amorphous In74Mg26 oxide by DFT (r2SCAN) (remark: a learned potential made the glass) -> static relative permittivity 14.315
a-HfO2–La2O3–TiO2 (66.3 mol% HfO2, 12.4 mol% La2O3, 21.3 mol% TiO2) by r2SCAN+rVV10 (remark: a learned potential made the glass) -> isochoric specific heat capacity from harmonic phonons at 500 K 0.370 J/g·K, isochoric specific heat capacity from harmonic phonons at 600 K 0.381 J/g·K
amorphous Ti38Al31Nb31 oxide by r2SCAN+rVV10 (remark: a learned potential made the glass) -> density (d) 4.073 g/cm^3, Young's modulus 117.480 GPa, avg. CN of cations 5.335, mean bond length 1.917 Å, formation energy relative to the pure elements -3.110 eV atom⁻¹
a-In2O3–Al2O3–SnO2–ZnO (46.3 mol% In2O3, 19 mol% Al2O3, 23.1 mol% SnO2, 11.6 mol% ZnO) by DFT (r2SCAN) (remark: a learned potential made the glass) -> static relative permittivity 14.374
a-Ta2O5–Al2O3 (73 mol% Ta2O5, 27 mol% Al2O3) by r2SCAN+rVV10 (remark: a learned potential made the glass) -> density (d) 6.726 g/cm^3, Young's modulus 93.175 GPa, avg. CN of cations 5.286, mean bond length 1.915 Å, formation energy relative to the pure elements -3.051 eV atom⁻¹
a-HfO2–ZrO2–BaO (79 mol% HfO2, 15 mol% ZrO2, 6 mol% BaO) by r2SCAN+rVV10 (remark: a learned potential made the glass) -> density (d) 8.553 g/cm^3, Young's modulus 129.266 GPa, avg. CN of cations 6.490, mean bond length 2.173 Å, formation energy relative to the pure elements -3.699 eV atom⁻¹
a-Si0.88Zr0.12O0.24N1.17 by r2SCAN+rVV10 (remark: a learned potential made the glass) -> ion-clamped dielectric constant 4.25, static relative permittivity 10.3
amorphous Sb29As18Te53 by r2SCAN+rVV10 (remark: a learned potential made the glass) -> density (d) 5.800 g/cm^3, Young's modulus 23.774 GPa, mean coordination number ⟨r⟩ 2.633, mean bond length 2.807 Å, formation energy relative to the pure elements 0.041 eV atom⁻¹
a-O60Al40, In-for-Al substitution, mean over sites by hybrid DFT (HSE06) (remark: this method missed its lab check; a learned potential made the glass) -> vertical charge transition level above the VBM, charge -1 to 0 2.95 eV, vertical charge transition level below the CBM, charge -1 to 0 2.52 eV, vertical charge transition level above the VBM, charge -2 to -1 2.18 eV, vertical charge transition level below the CBM, charge -2 to -1 3.28 eV
amorphous Sn50In30Ge20 oxide by r2SCAN+rVV10 (remark: a learned potential made the glass) -> isochoric specific heat capacity from harmonic phonons at 100 K 0.164 J/g·K, isochoric specific heat capacity from harmonic phonons at 150 K 0.243 J/g·K, isochoric specific heat capacity from harmonic phonons at 200 K 0.305 J/g·K, isochoric specific heat capacity from harmonic phonons at 250 K 0.352 J/g·K, isochoric specific heat capacity from harmonic phonons at 300 K 0.387 J/g·K, isochoric specific heat capacity from harmonic phonons at 400 K 0.432 J/g·K
a-O66.67Si33.33, Cr-for-Si substitution, mean over sites by hybrid DFT (HSE06) (remark: this method missed its lab check; a learned potential made the glass; HSE06 spreads holes too much in silica) -> vertical charge transition level above the VBM, charge +2 to +1 0.69 eV, vertical charge transition level below the CBM, charge +2 to +1 6.80 eV, vertical charge transition level above the VBM, charge +1 to 0 2.65 eV, vertical charge transition level below the CBM, charge +1 to 0 4.84 eV, vertical charge transition level above the VBM, charge 0 to +1 0.32 eV, vertical charge transition level below the CBM, charge 0 to +1 7.17 eV
amorphous Ge8Se92 by r2SCAN+rVV10 (remark: a learned potential made the glass; this method failed its lab check; its conductivities tend to be low) -> kAF (T = 100 K) 0.120 W/(m K), kAF (T = 150 K) 0.126 W/(m K), kAF (T = 200 K) 0.128 W/(m K), kAF (T = 250 K) 0.129 W/(m K), kAF (T = 400 K) 0.131 W/(m K), kAF (T = 500 K) 0.131 W/(m K)
a-Al2O3–SiO2–B2O3 (37.3 mol% Al2O3, 50.7 mol% SiO2, 11.9 mol% B2O3) by r2SCAN+rVV10 (remark: a learned potential made the glass) -> average BEC of Al 2.71 e, average BEC of B 2.14 e, average BEC of O -1.65 e, average BEC of Si 3.16 e
a-Ge25Si39S36 (at.%) by r2SCAN with HSE06's shift (remark: a learned potential made the glass) -> RI at 1550 nm 3.055
a-Si0.68Mg0.32O0.7N0.65 by r2SCAN with HSE06's shift (remark: a learned potential made the glass) -> calculated optical band gap Eg from the Tauc plot 5.084 eV, RI at 633 nm 1.812
amorphous ZrO2-doped HfO2 (7 mol% ZrO2) by r2SCAN+rVV10 (remark: a learned potential made the glass) -> mass per unit volume 9.26 g/cm^3